{"compound": "thallium iridium oxide (TlIr₂O₄)", "space_group": "Pmmn", "system": "NM calculation", "method": "DFT (r2SCAN)", "density [g/cm³]": 9.93, "cohesive energy [eV/atom]": 4.69, "states at Fermi level [per eV per atom]": 0.529}
{"compound": "Sc₄C₂SBr", "space_group": "P6̄m2", "method": "DFT (r2SCAN)", "magnetic moment [μB/atom]": 0.0}
{"compound": "titanium mercury nitride (Ti₂HgN)", "space_group": "P3̄m1", "method": "DFT (r2SCAN)", "magnetic moment [μB/atom]": 0.0}
{"compound": "lead lanthanum sulfide (PbLa₂S₄)", "space_group": "I4̄2d", "method": "r2SCAN+rVV10", "formation energy [eV/atom]": -2.0}
{"compound": "LiVO2(OH)2", "space_group": "C2", "system": "(10-1) surface", "method": "r2SCAN+rVV10", "surface energy [J/m2]": 0.4}
{"compound": "Ba4TiBi4", "space_group": "C2/c", "method": "r2SCAN+rVV10", "remark": "another defect is cheaper", "energy of the cheapest swap of two unlike atoms [eV]": 3.45}
{"compound": "In₁₂Tl₂Mg₅Si₅As₄P₂₀", "space_group": "I4̄", "method": "DFT (r2SCAN)", "density [g/cm³]": 4.25, "energy above competing phases [meV/atom]": 29, "cohesive energy [eV/atom]": 3.39}
{"compound": "rubidium metatitanate", "space_group": "C2/c", "method": "DFT (r2SCAN)", "density [g/cm³]": 3.52, "energy above competing phases [meV/atom]": 58, "cohesive energy [eV/atom]": 5.01}
{"compound": "barium mercury selenide (BaHgSe₂)", "space_group": "Pnma", "method": "DFT (r2SCAN)", "density [g/cm³]": 6.40, "energy above competing phases [meV/atom]": 30, "cohesive energy [eV/atom]": 3.22}
{"compound": "barium scandium hafnium oxide (Ba₄Sc₂Hf₂O₁₁)", "space_group": "Ima2", "system": "helium in an interstitial position (Heᵢ)", "method": "DFT (r2SCAN)", "binding energy of one added He atom [eV]": -0.30, "volume that one added He atom takes up [Å³]": 1.2, "change of the cell's net moment with one He atom added [μB]": 0.00}
{"compound": "lanthanum nickel hafnium oxide (La₂NiHfO₆)", "space_group": "P2₁/c", "system": "(010)-oriented surface, against: Si", "method": "r2SCAN+U+rVV10", "remark": "about 1.2 eV less on a face of like energy", "semilocal ionisation energy [eV]": 5.95, "semilocal electron affinity [eV]": 1.62}
{"compound": "Ga₁₇AuLa₆Ca₆O₆S₃₆", "space_group": "P1", "method": "hybrid DFT (HSE06)", "calculated band gap with spin-orbit coupling [eV]": 1.28, "density [g/cm³]": 3.88, "energy above competing phases [meV/atom]": 34}
{"compound": "scandium titanium nitride (Sc₂TiN₃)", "space_group": "P4/nmm", "method": "LAK", "volume [Å³/atom]": 11}
{"compound": "barium zinc oxide (Ba₅Zn₃O)", "space_group": "P4/mmm", "system": "(001)-oriented surface", "method": "DFT (r2SCAN)", "adsorption energy of whole NH3 in r2SCAN [eV]": -0.56}
{"compound": "magnesium zinc gallium sulfide (MgZnGa₂S₅)", "space_group": "Pm", "method": "hybrid DFT (HSE06)", "calculated least direct gap [eV]": 1.95, "density [g/cm³]": 3.27, "energy above competing phases [meV/atom]": 39}
{"compound": "copper nickel vanadium oxide (CuNiVO₄)", "space_group": "Cmcm", "system": "(010)-oriented surface, sites: 1", "method": "the study of adsorption in the RPA (on RPBE's orbitals and r2SCAN+rVV10's structures)", "adsorption energy of CO in the RPA [eV]": -0.62}